Calculated properties

We ran r2SCAN+rVV10 on KRaCl₃ in No. 148 and found that its electron mass (in the ab plane) is 0.50 m_e and its electron mass (along c) is 0.45 m_e.